## hexagonal TaNi6Al (P63/mmc, no. 194), point defect Br_i
DFT-r2SCAN results
remark: with the framework broken
binding energy of a single interstitial Br atom: -7.15 eV

## orthorhombic Ba5Ga6O14 (Cmc21, no. 36), point defect Br_i
DFT-r2SCAN results
binding energy of a single interstitial Br atom: -2.06 eV
ΔV on adding one Br atom: 24.7 Å³
M_tot(host cell + one Br atom) − M_tot(host cell): 1 μ_B